Simulation summary

Sc5SiSe4 (space group I4/m)
functional: DFT-r2SCAN
enthalpy of formation: -1.67 eV atom⁻¹

2H-MoS₂, Ta_Mo–V_Mo complex
functional: DFT-HSE06
remark: Ta_Mo–v_Mo(-3) may not be converged; shallow levels aren't counted
lowest stable q: -3 e

Sb1 Sc4 Te4(001) slab (space group C2/m), outermost layer Te, subsurface Sc, Te and Sc
functional: r2SCAN+rVV10
directionally averaged tensile surface stress: 0.3 N/m

CaAgBi (space group P63mc), self-trapped electron
functional: r2SCAN+rVV10
remark: no self-trapped carrier was found
self-trapping energy EST: 0.00 eV

La2GaN3 (space group C2/c), Cr on Ga's site
functional: r2SCAN with HSE06 band edges
remark: further charges may be stable
emission FWHM at 300 K for hole capture in charge state +2: 0.48 eV

Y4Mg3Ru2 (space group P2/m), (100) surface, ending in Y over Mg
functional: DFT-r2SCAN
work function Φ: 2.64 eV

BeₓAg₁₋ₓSe (x = 0.933) (space group F4̄3m), random solid solution
functional: DFT-r2SCAN
remark: Its Ag was calculated without spin, though such an ion may have a moment. In our three tests the state with spin was the lower, so these values may be a wrong state's
average volume per atom: 17.7 Å^3/atom

t-ZrO₂, Si_Zr defect
functional: r2SCAN with HSE06 band edges
number of unpaired electrons in the +4 charge state: 0.00
number of unpaired electrons in the +3 charge state: 1
number of unpaired electrons in the +2 charge state: 0.00
number of unpaired electrons in the 0 charge state: 0.00

iridium silicide Ir₃Si₂ (space group P3̄m1), neutral V_Ir defect, 1a site (0, 0, 0), Ir-rich conditions
functional: DFT-r2SCAN
defect formation energy: 2.10 eV

Ge1 O1 Sr3 (space group Pnma), V_Sr defect, 4c position, (x, y, z) = (0.01, 0.25, 0.06), growth chemical potentials minimizing the defect's E_form
functional: r2SCAN+rVV10 with HSE06 band edges
remark: From another starting structure this defect rearranged the whole cell, so a lower form exists, its energies are upper limits, and its levels may be wrong
E_form at the VBM (q = 0): 1.70 eV
E_form at the VBM (q = -1): 1.70 eV
E_form at the VBM (q = -2): 1.72 eV

barium lanthanum platinum oxide BaLa₂PtO₅ (space group P4/mbm), N_O defect, Wyckoff site 8k, x = 0.36, y = 0.86, z = 0.25
functional: DFT-HSE06
donor level (+/0) above Ev: 0.94 eV
donor ionization energy (+/0): 2.73 eV
acceptor ionization energy (0/-): 1.34 eV
acceptor level (0/-) below Ec: 2.33 eV

ScZr5N6 (space group C2/m), (10-1) surface, ending in ScZr5N6 over ScZr5N6
functional: DFT-r2SCAN
surface relaxation Δz of the outer N atoms (relative to the slab center, outward positive): 0.03 angstrom
surface relaxation Δz of the outer Zr atoms (relative to the slab center, outward positive): -0.12 angstrom
surface relaxation Δz of the outer Sc atoms (relative to the slab center, outward positive): -0.07 angstrom

zirconium iridium silicide ZrIrSi (space group Pnma), (001) facet, outermost layer Ir, subsurface Si
functional: DFT-r2SCAN
directionally averaged tensile surface stress: 1.7 N/m

scandium sulfide Sc₂S₃ (space group P1̄), F_S defect, 2i site at (0.35, 0.22, 0.38)
functional: DD-RSH-CAM
donor level (+/0) above Ev: 2.60 eV
donor ionization energy (+/0): 0.04 eV

barium chromium oxide BaCrO₄ (space group Pnma), (210) facet, outermost layer O, subsurface O and BaCrO₂
functional: DFT-r2SCAN
surface relaxation Δz of the outer O atoms (relative to the slab center, outward positive): 0.14 angstrom

Ca1 O5 Se2 (space group Pbca), Caᵢ defect, in the growth regime where the defect forms most readily
functional: r2SCAN with HSE06 band edges
remark: further charges may be stable
E_form at the VBM (q = +2): -0.57 eV
E_form at the VBM (q = +1): 1.58 eV
E_form at the VBM (q = 0): 4.16 eV